Computed values

At the PBEsol level, a 4-atom Rh cluster on hydroxylated monoclinic HfO2(-111), with 2.3 terminal OH and 2.3 bridging OH per nm² (lowest form found, unreacted with the surface) (remark: the same calculation in r2SCAN+rVV10 missed its lab check; rests on an intact structure that is metastable against reacting with the surface) shows an energy per atom relative to the bulk metal of 2.40 eV, a binding energy per atom against free atoms (positive if bound) of 4.28 eV and an energy to split into adsorbed clusters of 2 and 2 atoms of 2.34 eV. At the rev-vdW-DF2 level, a 6-atom zinc cluster adsorbed on the α-cristobalite SiO2(101) surface bearing 2.4 trimethylsiloxy and 2.4 OH groups per nm² (lowest form found, unreacted with the surface) (remark: the same calculation in r2SCAN+rVV10 missed its lab check; may include a change of the surface itself; an atom lies within the surface) shows an energy per atom relative to the bulk metal of 0.83 eV, a binding energy per atom against free atoms (positive if bound) of 0.27 eV, an energy to split into adsorbed clusters of 4 and 2 atoms of 0.37 eV and an energy to split into adsorbed clusters of 3 and 3 atoms of 0.47 eV.